amorphous InGaZnO4 of low density (5.53 g/cm³), O atom (bonded to 1 In, 1 Ga and 2 Zn; 2.30 Å from the defect) at an O vacancy (charge +2; the missing O was bonded to 3 Ga and 1 Zn; nearest metals Ga at 2.1 Å, Zn at 2.3 Å, Ga at 2.4 Å, Ga at 2.4 Å and Ga at 3.1 Å) by HSE06 on r2SCAN geometries (remark: such values missed their lab check; a learned potential made the glass; the sign means little, as η is near 1) => quadrupole coupling C_Q of ¹⁷O 2.27 MHz